Computed values

[DFT-r2SCAN] wurtzite AlN (space group P63mc), Tc on Al's site, charge 0, atom: N with 3 Al at 1.87 to 1.88 Å and 1 Tc at 1.99 Å, 2.0 Å from the defect: ground-state Bader charge of N = -2.08 e, change in N Bader charge relative to the perfect crystal = 0.32 e
[r2SCAN on r2SCAN+rVV10 geometries] Ir(111), with a quarter layer of O in fcc hollows (2×2), N atom (in C6H19N3Si; bonded to 2 C and Si) of reacted SiH(NMe2)3 (rearranged), coverage 0.98 per nm² (remark: other products may be lower; the hole is probably overscreened in this small cell): final-state partial charge on N from Bader analysis, including the charge of the core hole = -1.33 e, extra electrons in the adsorbate's Bader volumes with the core hole relative to the ground state (overestimate of charge transfer) = 0.43
[r2SCAN on r2SCAN+rVV10 geometries] gaseous hydrazine (N2H4), N atom (bonded to 2 H and N; one of 2 alike), isolated molecule: ground-state Bader charge of N = -0.77 e, final-state partial charge on N from Bader analysis, including the charge of the core hole = -0.96 e
[r2SCAN on r2SCAN+rVV10 geometries] β-Si₃N₄(0001) surface with 6.0 NH₂ and 6.0 NH groups per nm², N atom (in ClH7HfN3Si; bonded to H, Si and Hf) of the adsorbed product of the step Hf-N-H* + SiH2Cl2 → Hf-N-SiH2Cl* + HCl (earlier: HfCl4 binds at N-H and loses Cl as HCl, then NH3 replaces the grafted group's Cl with NH2, releasing HCl (three times)), coverage 0.67 per nm² (remark: the product may have lower forms): ground-state Bader charge of N = -1.75 e, final-state partial charge on N from Bader analysis, including the charge of the core hole = -1.45 e, extra electrons in the adsorbate's Bader volumes with the core hole relative to the ground state (overestimate of charge transfer) = 0.20
[r2SCAN on r2SCAN+rVV10 geometries] bare Co(0001) surface, N atom (in N2; bonded to N) of reacted N2O (split into N2 (on Co) and O (on Co)), coverage 1.19 per nm² (remark: other products may be lower): ground-state Bader charge of N = 0.32 e, final-state partial charge on N from Bader analysis, including the charge of the core hole = -0.64 e, N atomic spin moment (ground state) = -0.08 μB, N local magnetic moment (spin part, with core hole) = -0.23 μB, extra electrons in the adsorbate's Bader volumes with the core hole relative to the ground state (overestimate of charge transfer) = 1.00
[r2SCAN on r2SCAN+rVV10 geometries] (111) surface of TiN with a full NH overlayer where the next nitrogen layer would lie, surface N atom (bonded to 3 Ti, and to Hf of the adsorbate; level with the adsorbate-free surface's top heavy atom) beside the adsorbed product of the step N-H* + HfCl4 → N-HfCl3* + HCl, coverage 1.08 per nm² (remark: an idealized termination; the product may have lower forms): ground-state Bader charge of N = -1.55 e, final-state partial charge on N from Bader analysis, including the charge of the core hole = -1.35 e
[r2SCAN on r2SCAN+rVV10 geometries] bare W(110) surface, N atom (in C8H23N4Zr; bonded to 2 C and Zr, and to W of the surface; one of 2 alike) of reacted Zr(NMe2)4 (split into C8H23N4Zr (on W) and H (on W)), coverage 0.88 per nm² (remark: other products may be lower): ground-state Bader charge of N = -1.28 e, final-state partial charge on N from Bader analysis, including the charge of the core hole = -1.22 e, extra electrons in the adsorbate's Bader volumes with the core hole relative to the ground state (overestimate of charge transfer) = 0.65
[DFT-r2SCAN] GaN, gallium vacancy defect neighboring a nitrogen vacancy defect, charge 0: N Bader charge averaged over 2 atoms located 2.5 Å from the center of the defect = -1.57 e, atoms-in-molecules (AIM) charge of one nitrogen atom 2.6 Å from the defect's center = -1.57 e, Ga Bader charge averaged over 3 atoms located 2.8 Å from the center of the defect = 1.50 e, atoms-in-molecules (AIM) charge of one gallium atom 3.0 Å from the defect's center = 1.62 e, Ga Bader charge averaged over 4 atoms located 3.3 Å from the center of the defect = 1.62 e, Ga Bader charge averaged over 2 atoms located 3.7 Å from the center of the defect = 1.62 e